TlAuPSe2S [C2/m] by r2SCAN+rVV10 → field gradient Vzz (S) 18.1 ×10²¹ V/m², field gradient's asymmetry (S) 0.15, quadrupole coupling size (S) 30.5 MHz, highest NQR line (S) 15.3 MHz